A Ga atom (bonded to 4 O at 1.78 to 1.89 Å) in amorphous Ga-Zn oxide (Ga:Zn = 5:1) (defect-free, quenched sample 5) was studied in r2SCAN with semicore states (remark: such values missed their lab check; a learned potential made the glass), where its ⁷¹Ga quadrupolar coupling constant C_Q equals -24.0 MHz.
A Ga atom (neighbours O at 1.82, 1.87 and 1.92 Å; H at 1.54 Å; nearest metal Zn at 2.96 Å; 1.54 Å from the defect) at an O vacancy holding one H (charge -1; as H on metal; the missing O was bonded to 2 Ga and 1 Zn; nearest metals Zn at 1.7 Å, Ga at 1.7 Å, Ga at 2.1 Å, Zn at 3.4 Å and Ga at 3.5 Å) in non-crystalline Ga-Zn oxide of metal composition Ga:Zn = 1:1 was studied in LAK on r2SCAN geometries (remark: such values missed their lab check; a learned potential made the glass; metals trap two of the electrons), where its ⁷¹Ga quadrupolar coupling constant C_Q equals -30.0 MHz and its electric field gradient asymmetry parameter equals 0.28.
A Ga atom (bonded to 5 O at 1.85 to 2.18 Å) in amorphous In-Ga oxide (In:Ga = 1:2) (defect-free, quenched sample 8) was studied in LAK on r2SCAN geometries (remark: such values missed their lab check; a learned potential made the glass), where its ⁷¹Ga quadrupolar coupling constant C_Q equals 24.6 MHz.
Within DFT (r2SCAN), a Ga atom (neighbours O at 1.83, 1.90 and 1.91 Å; H at 1.52 Å; nearest metal Zn at 2.85 Å; 1.52 Å from the defect) at an O vacancy holding one H (charge -1; as H on metal; the missing O was bonded to 1 In, 1 Ga and 1 Zn; nearest metals Zn at 1.7 Å, In at 1.9 Å, Ga at 2.3 Å, Ga at 2.6 Å and Ga at 3.1 Å) in amorphous InGaZnO4 (remark: such values missed their lab check; a learned potential made the glass; it may ionize in a larger cell; metals trap two of the electrons, and in HSE06 such forms are almost never as stable as charge +1) is found to have a ⁷¹Ga quadrupolar coupling constant C_Q of -36.3 MHz and an electric field gradient asymmetry parameter of 0.42.
Within LAK on r2SCAN geometries, a Ga atom (bonded to 4 O; to 5 O without the defect; 2.19 Å from the defect) at an O vacancy (charge 0; the missing O was bonded to 1 In and 2 Ga; nearest metals Ga at 1.6 Å, In at 1.7 Å, Ga at 2.2 Å, Zn at 2.9 Å and In at 3.1 Å) in amorphous phase of In-Ga-Zn-O with 2:3:1 cation stoichiometry (remark: such values missed their lab check; a learned potential made the glass) is found to have a ⁷¹Ga quadrupolar coupling constant C_Q of 26.4 MHz.
Within r2SCAN with semicore states, a Ga atom (bonded to 5 O at 1.90 to 2.14 Å) in amorphous In-Ga-Zn oxide (In:Ga:Zn = 2:1:3) (defect-free, quenched sample 7) (remark: such values missed their lab check; a learned potential made the glass) is found to have a ⁷¹Ga quadrupolar coupling constant C_Q of 22.1 MHz.
Within r2SCAN with semicore states, a Ga atom (bonded to 4 O at 1.82 to 1.92 Å) in amorphous phase of In-Ga-Zn-O with 1:4:1 cation stoichiometry (sample 7, generated by quenching, no defect introduced) (remark: such values missed their lab check; a learned potential made the glass) is found to have a ⁷¹Ga quadrupolar coupling constant C_Q of 17.3 MHz.
Within LAK on r2SCAN geometries, a Ga atom (bonded to 4 O; 3.64 Å from the defect) at interstitial H (charge -1; as H on metal; nearest metals Ga at 1.6 Å, Zn at 2.9 Å, Zn at 3.1 Å, Ga at 3.2 Å and Zn at 3.4 Å) in non-crystalline Ga-Zn oxide of metal composition Ga:Zn = 1:2 (remark: such values missed their lab check; a learned potential made the glass; usually not the lowest form at this charge; the sign means little, as η is near 1) is found to have a ⁷¹Ga quadrupolar coupling constant C_Q of 15.5 MHz.
Within r2SCAN with semicore states, a Ga atom (bonded to 4 O at 1.81 to 1.87 Å) (the higher in coupling of 2 such) in amorphous In-Ga-Zn oxide (In:Ga:Zn = 1:2:1) (defect-free, quenched sample 6) (remark: such values missed their lab check; a learned potential made the glass) is found to have a ⁷¹Ga quadrupolar coupling constant C_Q of 17.3 MHz.
A Ga atom (bonded to 4 O; 3.62 Å from the defect) at an O vacancy (charge +2; the missing O was bonded to 2 Ga and 1 Zn; nearest metals Zn at 1.7 Å, Ga at 2.2 Å, Ga at 2.6 Å, Ga at 3.1 Å and Zn at 3.1 Å) in non-crystalline Ga-Zn oxide of metal composition Ga:Zn = 2:1 was studied in HSE06 on r2SCAN geometries (remark: such values missed their lab check; a learned potential made the glass; includes a lasting rearrangement of the glass), where its ⁷¹Ga quadrupolar coupling constant C_Q equals -24.4 MHz.
Within LAK on r2SCAN geometries, a Ga atom (neighbours O at 1.82, 1.84, 1.87 and 1.89 Å; nearest metal Zn at 2.81 Å; 2.32 Å from the defect) at interstitial H (charge +1; as a hydroxyl; nearest metals Ga at 2.3 Å, Zn at 2.4 Å, Zn at 2.4 Å, Ga at 2.7 Å and Zn at 2.7 Å) in amorphous phase of In-Ga-Zn-O with 1:3:2 cation stoichiometry (remark: such values missed their lab check; a learned potential made the glass) is found to have a ⁷¹Ga quadrupolar coupling constant C_Q of -14.5 MHz and an electric field gradient asymmetry parameter of 0.79.
Within DFT (r2SCAN), a Ga atom (neighbours O at 1.84, 1.84 and 1.86 Å; H at 1.58 Å; nearest metal Zn at 2.84 Å; 1.58 Å from the defect) at an O vacancy holding two H (charge 0; as two H on metals; the missing O was bonded to 1 Ga and 3 Zn; nearest metals Zn at 1.6 Å, Ga at 2.0 Å, Zn at 2.2 Å, Zn at 2.3 Å and Ga at 3.3 Å) in amorphous Ga-Zn oxide (Ga:Zn = 1:5) (remark: such values missed their lab check; a learned potential made the glass) is found to have a ⁷¹Ga quadrupolar coupling constant C_Q of -17.1 MHz and an electric field gradient asymmetry parameter of 0.66.
A Ga atom (bonded to 4 O; 2.88 Å from the defect) at interstitial H (charge -1; as a hydroxyl; nearest metals Zn at 2.3 Å, Zn at 2.5 Å, Zn at 2.5 Å, Zn at 2.6 Å and Ga at 2.9 Å) in amorphous phase of In-Ga-Zn-O with 1:1:4 cation stoichiometry was studied in HSE06 on r2SCAN geometries (remark: such values missed their lab check; a learned potential made the glass; it may ionize in a larger cell; metals trap two of the electrons, and in HSE06 such forms are almost never as stable as charge +1; includes a lasting rearrangement of the glass), where its ⁷¹Ga quadrupolar coupling constant C_Q equals 27.9 MHz.
A Ga atom (bonded to 5 O; to 4 O without the defect; 3.76 Å from the defect) at an O vacancy with one H 2.9 Å away (charge -1; as H on metal; the missing O was bonded to 2 In, 1 Ga and 1 Zn; the metals nearest to the vacant site are Ga at 1.6 Å, In at 1.9 Å, Zn at 2.3 Å, In at 2.3 Å and Zn at 3.0 Å) in amorphous In-Ga-Zn oxide (In:Ga:Zn = 2:1:1) was studied in HSE06 on r2SCAN geometries (remark: such values missed their lab check; a learned potential made the glass; it may ionize in a larger cell; metals trap two of the electrons, and in HSE06 such forms are almost never as stable as charge +1), where its ⁷¹Ga quadrupolar coupling constant C_Q equals 12.6 MHz.
Within LAK on r2SCAN geometries, a Ga atom (bonded to 4 O; 3.02 Å from the defect) at an O vacancy (charge +2; the missing O was bonded to 3 Ga; nearest metals Ga at 2.2 Å, Ga at 2.5 Å, Ga at 2.5 Å, Ga at 3.0 Å and Ga at 3.6 Å) in amorphous Ga2O3 (remark: such values missed their lab check; a learned potential made the glass) is found to have a ⁷¹Ga quadrupolar coupling constant C_Q of -14.4 MHz.
A Ga atom (with a share of the trapped electrons; neighbours O at 1.89 and 2.03 Å; H at 1.70 Å; nearest metal In at 2.64 Å; 1.53 Å from the defect) at an O vacancy holding one H (charge -1; as H on metal; the missing O was bonded to 3 In and 1 Ga; nearest metals Ga at 1.5 Å, In at 2.4 Å, In at 2.4 Å, In at 2.5 Å and Ga at 3.6 Å) in non-crystalline In-Ga oxide of metal composition In:Ga = 1:1 was studied in DFT (r2SCAN) (remark: such values missed their lab check; a learned potential made the glass; it may ionize in a larger cell; metals trap two of the electrons, and in HSE06 such forms are almost never as stable as charge +1; the sign means little, as η is near 1), where its ⁷¹Ga quadrupolar coupling constant C_Q equals 16.0 MHz and its electric field gradient asymmetry parameter equals 0.98.
Within HSE06 on r2SCAN geometries, a Ga atom (bonded to 4 O; 2.49 Å from the defect) at an O vacancy holding one H (charge -1; as H on metal; the missing O was bonded to 1 In and 2 Ga; nearest metals Ga at 1.7 Å, In at 1.8 Å, Ga at 2.2 Å, Ga at 3.2 Å and Ga at 3.3 Å) in non-crystalline In-Ga oxide of metal composition In:Ga = 1:5 (remark: such values missed their lab check; a learned potential made the glass; metals trap two of the electrons, and in HSE06 such forms are almost never as stable as charge +1) is found to have a ⁷¹Ga quadrupolar coupling constant C_Q of 25.7 MHz.
A Ga atom (bonded to 4 O; 3.49 Å from the defect) at an O vacancy holding one H (charge +1; as H on metal; the missing O was bonded to 3 In; nearest metals In at 2.0 Å, In at 2.5 Å, In at 3.2 Å, In at 3.3 Å and Ga at 3.5 Å) in amorphous phase of In-Ga-Zn-O with 3:2:1 cation stoichiometry was studied in HSE06 on r2SCAN geometries (remark: such values missed their lab check; a learned potential made the glass; the sign means little, as η is near 1), where its ⁷¹Ga quadrupolar coupling constant C_Q equals 15.8 MHz.
Within r2SCAN with semicore states, a Ga atom (bonded to 5 O at 1.85 to 2.00 Å) in non-crystalline In-Ga oxide of metal composition In:Ga = 2:1 (sample 3, generated by quenching, no defect introduced) (remark: such values missed their lab check; a learned potential made the glass) is found to have a ⁷¹Ga quadrupolar coupling constant C_Q of -18.5 MHz.